Simulation summary

| crystal | case | theory | remark | result |
|---|---|---|---|---|
| a-SiO2 (4.1 Si-CH3/nm²) | etch step (*O)2Si(CH3)2 + HF(g) + HF(g) → (*O)2SiF(CH3) + CH4(g) + HF(g) (HF replacing CH3, with a second HF as the proton's relay), cleavage of the 1.85 Å bond of the Si initially coordinated by O at 1.64 and 1.65 Å and C at 1.84 and 1.85 Å, cell area 1.45 nm² | r2SCAN+rVV10 | may include the release of crowding strain; one patch of a glass that a learned potential made; one site of one small amorphous model | length of the new Si-F bond in the product 1.59 Å |
| Si(100)-(2×1):F with one F on each dimer atom | etch step (*Ge)2(*SiF)SiF + HF(g) → (*Ge)2SiF2 + *SiHF (HF breaking the Si-Si dimer bond; Ge in place of two of the site's Si neighbours), simulation cell with a 1.18 nm² cross-section parallel to the surface | r2SCAN+rVV10 | - | length of the new Si-F bond in the product 1.59 Å; length of the new Si-H bond in the product 1.48 Å |
| β-Si3N4(0001) with 6.0 NH2 and 6.0 NH per nm² | etch step (*N)2(*NH)Si(OH) + HF(g) → (*N)(*NH)SiF(OH) + *NH (HF breaking the Si-N back bond (to *N)), 1.50 nm² cell | r2SCAN+rVV10 | - | length of the new Si-F bond in the product 1.61 Å; length of the new N-H bond in the product 1.02 Å |
| Si0.5Ge0.5(100)-(2×1), with one F on each dimer atom | etch step F(g) → F (on the site's own Si), with the surface's Ge-Si (the named bond) parted (the first reaction of F• near the Si-Ge dimer bond of (*Ge)2(*GeF)SiF), at a site where one Si atom starts bonded to F at 1.59, Ge at 2.38, Ge at 2.39, Ge at 2.46 Å, 1.22 nm² cell | r2SCAN+rVV10 | one random arrangement of the alloy | length of the new Si-F bond in the product 1.59 Å |